Computed values

We ran DFT-PBEsol on FeCoNi<sub>2</sub> [Pmma, no. 51] (under biaxial strain of +0.8% in the (001) plane) and found that its magnetic moment is 1.35 μB per atom.
When ZrMoN<sub>2</sub> [P-6m2, no. 187] is calculated with PET-OMat-S (machine-learned potential), the bulk modulus is 231 GPa.
When ordered GaP<sub>0.25</sub>As<sub>0.75</sub> [R3m, no. 160] is calculated with DFT-PBE (remark: without LO-TO splitting), the highest zone-center phonon is 344 cm⁻¹.
We ran DFT (LDA) on ScIn<sub>3</sub>O<sub>6</sub> [R3, no. 146] and found that its electron effective mass is 0.25 electron masses.
We ran DFT-PBE on BaReO<sub>3</sub> [Pm-3m, no. 221] and found that its lattice constant a is 4.047 Å, its density is 9.307 g/cm³, its mean distance to the nearest neighbour is 2.191 Å, its shortest distance from Re to its first shell of neighbours is 2.024 Å and its longest distance from Re to its first shell of neighbours is 2.024 Å.
We ran PET-OMat-S (machine-learned potential) on monoclinic gallium(III) sulfide and found that its lowest optical phonon at the zone centre (negative if imaginary) is 77.47 cm⁻¹.
When aluminum niobate [P2<sub>1</sub>/c, no. 14] is calculated with SevenNet-0 (machine-learned potential), the formation energy is -2.60 eV per atom.
We ran MACE-MPA-0 (machine-learned potential) on Sr<sub>2</sub>NbZrO<sub>6</sub> [P4/mmm, no. 123] and found that its volume is 14.2 Å³ per atom.
We ran GFN1-xTB (tight binding) on an isolated sheet of WSSe (in-plane strain: +2%, biaxial) and found that its hole mass (harmonic mean over directions) is 1.093 m_e, its energy relative to the unstrained cell is 9.890 meV/atom and its mean in-plane stress, positive in tension is 2.457 N/m.
When ordered ZrS<sub>1.5</sub>Te<sub>0.5</sub> [P3m1, no. 156] is calculated with r2SCAN+rVV10, the formation energy is -1.46 eV per atom.
We ran DFT-r2SCAN on In3Al3P3Sb2As [Amm2] and found that its volume is 26.0 Å³ per atom.
When an isolated sheet of Bi<sub>2</sub>Te<sub>2</sub>Se (in-plane strain: +2.4%, biaxial) is calculated with DFT-PBEsol, the electron effective mass is 0.08 electron masses.